{"compound": "Zr5Cu2Al", "space_group": "I4/mmm", "system": "(100) surface, 10.7 Å film", "method": "BEEF-vdW", "N(E) within ~0.2 eV of EF [states/eV per atom]": 1.091}
{"compound": "Cu3Si", "space_group": "P63/mmc", "system": "(0001) surface, 4.1 Å film", "method": "HSEsol", "remark": "doubtful", "N(E) within ~0.2 eV of EF [states/eV per atom]": 0.300}
{"compound": "tetragonal VRuAg₂(1 0 1) surface", "space_group": "P4/nmm", "system": "8.6-Å-thick slab", "method": "r2SCAN+SOC", "N(E) within ~0.2 eV of EF [states/eV per atom]": 0.456}
{"compound": "cubic IrRhZnAl(1 1 0) surface", "space_group": "F4̄3m", "system": "8.4-Å-thick slab", "method": "PBEsol", "remark": "doubtful", "N(E) within ~0.2 eV of EF [states/eV per atom]": 0.547}